1. tetragonal Ca2Ni3GaGe4 (space group No. 115), neutral vacant nickel site (5-fold site), 30-atom cell, from the pure elements: LDA (remark: doubtful: it includes the strain energy of another functional's geometry) formation energy 1.08 eV
2. cubic TiTaNbIr (space group No. 216), neutral vacant tantalum site, 32-atom cell, from the pure elements: HSE06 (remark: doubtful: it includes the strain energy of another functional's geometry) formation energy 3.32 eV
3. Rb4IrO4 (space group C2/m), neutral Rb vacancy (4-fold site), 36-atom cell, from the pure elements: SevenNet-l3i5 (machine-learned potential) formation energy 1.60 eV
4. tetragonal MnPd14Ag (space group No. 123), neutral oxygen interstitial, 32-atom cell, from the pure elements: optPBE-vdW (remark: doubtful: it includes the strain energy of another functional's geometry) formation energy 0.88 eV
5. Au7Sb3 (space group P-1), neutral Au vacancy (site 1 of 4), 30-atom cell, Au-rich: SevenNet-l3i5 (machine-learned potential) formation energy -0.16 eV
6. La2RhAu3Zn4 (space group P-4m2), neutral Rh-on-Au antisite (5-fold site), 30-atom cell, from the pure elements: r²SCAN formation energy 0.07 eV
7. Ta2W9Mo (space group I4/mmm), neutral W vacancy (site 1 of 4), 24-atom cell, from the pure elements: SevenNet-0 (machine-learned potential) formation energy 2.29 eV
8. tetragonal Y3Al2 (space group No. 127), neutral vacant yttrium site (6-fold site), 30-atom cell, Y-rich: PBEsol formation energy 3.26 eV
9. trigonal Pd13Tl9 (space group No. 164), neutral vacant palladium site (site 3 of 4), 44-atom cell, Tl-rich: r²SCAN formation energy 0.52 eV
10. ZrVNi (space group Amm2), neutral Zr vacancy (next to 5 Ni, 7 V and 4 Zr), 36-atom cell, from the pure elements: PET-OMat-S (machine-learned potential) formation energy 3.14 eV
11. orthorhombic Hf5TaRu6 (space group No. 71), neutral ruthenium-on-hafnium antisite defect (site 2 of 3), 24-atom cell, from the pure elements: r²SCAN formation energy 2.74 eV
12. In4GaP3Sb2 (space group I-4m2), neutral Sb vacancy, 30-atom cell, from the pure elements: r2SCAN+D3(BJ) (remark: doubtful: it includes the strain energy of another functional's geometry) formation energy 1.98 eV
13. tetragonal MgNiSi3 (space group No. 107), neutral vacant silicon site (5-fold site), 25-atom cell, from the pure elements: PBEsol formation energy 1.40 eV
14. monoclinic Ti5Te8 (space group No. 12), neutral vacant titanium site (7-fold site), 26-atom cell, Te-rich: r2SCAN+SOC (remark: doubtful: it includes the strain energy of another functional's geometry) formation energy -0.12 eV
15. Zn7S6Se (space group Cm), neutral S vacancy (site 5 of 6), 28-atom cell, from the pure elements: r2SCAN+SOC (remark: doubtful: it includes the strain energy of another functional's geometry) formation energy 4.11 eV
16. monoclinic AlPSe3 (space group No. 12), neutral selenium-on-phosphorus antisite defect, 30-atom cell, from the pure elements: LDA (remark: doubtful: it includes the strain energy of another functional's geometry) formation energy 0.71 eV
17. rhombohedral YZnAsO (space group No. 166), neutral interstitial oxygen, 32-atom cell, from the pure elements: r2SCAN+D3(BJ) formation energy -2.12 eV
18. hexagonal Ta2CN (space group No. 187), neutral carbon-on-nitrogen antisite defect, 32-atom cell, from the pure elements: r²SCAN formation energy 2.05 eV
19. orthorhombic Sc5Pd2As (space group No. 69), neutral palladium-on-scandium antisite defect (11-fold site), 32-atom cell, from the pure elements: r²SCAN formation energy 0.20 eV
20. monoclinic Hf3Pd4Ge2Si2 (space group No. 12), neutral vacant palladium site, 33-atom cell, from the pure elements: HSE06 (remark: doubtful: it includes the strain energy of another functional's geometry) formation energy 2.29 eV
21. trigonal InGa5Sb6 (space group No. 156), neutral vacant gallium site (site 5 of 5), 36-atom cell, from the pure elements: LDA (remark: doubtful: it includes the strain energy of another functional's geometry) formation energy 2.24 eV
22. tetragonal Fe2CoAl4 (space group No. 139), neutral vacant cobalt site, 28-atom cell, from the pure elements: r²SCAN formation energy 1.07 eV
23. rhombohedral WMoS3Te (space group No. 160), neutral sulfur-on-molybdenum antisite defect, 24-atom cell, from the pure elements: rVV10 formation energy 3.93 eV
24. tetragonal La2RhAgBi4 (space group No. 115), neutral lanthanum-on-silver antisite defect, 32-atom cell, from the pure elements: BEEF-vdW (remark: doubtful: it includes the strain energy of another functional's geometry) formation energy -0.26 eV